DFT results

r²SCAN predicts that Si diffusion along the Σ3(112)[1-10] symmetric tilt GB in fcc Al (remark: this method missed its lab check) has an energy of the segregated solute minus that at its most stable site in bulk Al of -0.21 eV.